{"compound": "ZrPtIn5", "space_group": "P4/mmm", "system": "neutral C interstitial, 28-atom cell, from the pure elements", "method": "SOGGA", "remark": "doubtful: it includes the strain energy of another functional's geometry", "E_form [eV]": 2.8}
{"compound": "IrCo3Si2", "space_group": "Pmc21", "system": "neutral O interstitial, 24-atom cell, from the pure elements", "method": "HSE06", "remark": "doubtful: it includes the strain energy of another functional's geometry", "E_form [eV]": 2.1}
{"compound": "Mo4Cr", "space_group": "I4/m", "system": "neutral molybdenum-on-chromium antisite defect, Mo-rich limit, 25-atom supercell", "method": "TM", "remark": "doubtful: it includes the strain energy of another functional's geometry", "E_form [eV]": 0.1}
{"compound": "La4SnSbSe2", "space_group": "P2/m", "system": "neutral antimony monovacancy, 32-atom supercell, referenced to the pure elements", "method": "MS1", "remark": "doubtful: it includes the strain energy of another functional's geometry", "E_form [eV]": 3.5}
{"compound": "Pt3PdTe8", "space_group": "C2/m", "system": "neutral tellurium monovacancy (site 2 of 3), 36-atom supercell, referenced to the pure elements", "method": "HSE06", "remark": "doubtful: it includes the strain energy of another functional's geometry", "E_form [eV]": 1.8}
{"compound": "Mg2YCu9", "space_group": "C2/m", "system": "neutral copper-on-magnesium antisite defect, 36-atom supercell, referenced to the pure elements", "method": "r2SCAN", "E_form [eV]": 0.9}
{"compound": "LuFe4Al8", "space_group": "I4/mmm", "system": "neutral aluminum-on-iron antisite defect, 26-atom supercell, referenced to the pure elements", "method": "PBEsol", "E_form [eV]": 0.7}
{"compound": "MgIrP", "space_group": "Pnma", "system": "neutral H interstitial, 24-atom cell, from the pure elements", "method": "vdW-DF-cx", "remark": "doubtful: it includes the strain energy of another functional's geometry", "E_form [eV]": 0.7}
{"compound": "Rb2NaAlH6", "space_group": "Fm-3m", "system": "neutral sodium monovacancy, 40-atom supercell, referenced to the pure elements", "method": "PBEsol+D3(BJ)", "remark": "doubtful: it includes the strain energy of another functional's geometry", "E_form [eV]": 2.7}
{"compound": "Sc4AsSb2Bi", "space_group": "P2/m", "system": "neutral bismuth-on-scandium antisite defect (next to 1 As, 2 Bi and 3 Sb), 32-atom supercell, referenced to the pure elements", "method": "r2SCAN", "E_form [eV]": 3.7}
{"compound": "LiAg3I4", "space_group": "I-42m", "system": "neutral silver monovacancy (site 2 of 2), 32-atom supercell, referenced to the pure elements", "method": "HSE06", "remark": "doubtful: it includes the strain energy of another functional's geometry", "E_form [eV]": 1.7}
{"compound": "Pb5S2SeTe2", "space_group": "C2/m", "system": "neutral selenium-on-lead antisite defect (next to 2 S, 1 Se and 3 Te), 30-atom supercell, referenced to the pure elements", "method": "LDA", "remark": "doubtful: it includes the strain energy of another functional's geometry", "E_form [eV]": 1.7}